## As [Im-3m]
r²SCAN results
energy of formation: 0.61 eV/atom
experimental value: As (yellow): formation enthalpy 14.6 kJ/mol (relative to grey arsenic)

## La(CN₂)Br [P2₁/m]
AMSET without the carriers' screening of phonons (r²SCAN's bands fitted to HSE06's, with spin-orbit coupling) results
mobility of electrons at 900 K by AMSET: 1 cm²/(V s)
peak power factor with electrons at 900 K by AMSET: 3.7 μW/(cm K²)
Seebeck coefficient with 10¹⁹ electrons per cm³ at 900 K by AMSET: -512 μV/K
peak figure of merit with electrons at 900 K for an assumed lattice: 0.29
mobility of electrons at 900 K by AMSET along the second-best axis: 1 cm²/(V s)
rate at which polar phonons scatter electrons in the pure crystal at 900 K: 889.5 per ps